Formula	System	Functional	Remark	Result
cubic lanthanum oxide	C replacing La, on the 24d site with 6 O neighbours at a mean 2.45 Å	DFT (r2SCAN)	-	net atomic charge of C from Bader analysis, defect charge state +1 2.32 e; net atomic charge of C from Bader analysis, defect charge state -1 1.13 e
amorphous mixed oxide of indium, gallium and zinc in the atomic proportions 2:1:3	Ga atom (bonded to 5 O; 3.79 Å from the defect) at interstitial H (charge -1; as H on metal; nearest metals Zn at 1.7 Å, Ga at 1.8 Å, In at 2.6 Å, Ga at 3.0 Å and Zn at 3.0 Å)	DFT (r2SCAN)	such values missed their lab check; a learned potential made the glass; usually not the lowest form at this charge	⁷¹Ga quadrupole coupling C_Q (eQV_zz/h) 11.1 MHz; electric-field-gradient (EFG) asymmetry η 0.78
reaction Ru(CH2CHCHCH2)(PhEt)* + O* → Ru(PhEt)* + CH2CHCHCH2O* on Ru(10-11)	PhEt: ethylbenzene	harmonic transition-state theory on rev-vdW-DF2	this method missed its lab check on barriers; the barrier may be far too high, as the path may not begin at the reactant's lowest pose; an earlier saddle may be higher	log10 of the reverse rate coefficient in s⁻¹ per surface site at 300 °C, for unit coverages of the reacting species 1.2
clean Cu(111)	C atom (bonded to H, O and 2 C; C-O 1.42 Å, C-C 1.52 Å) of intact adsorbed Ti(OiPr)4, coverage 0.67 per nm²	r2SCAN ΔSCF on r2SCAN+rVV10 geometries	not checked against measurements	initial-state part of the C 1s shift (relative to C bonded to H, O and 2 C in gaseous Ti(OiPr)4, after adding the adsorbate-free surface's work function) 2.26 eV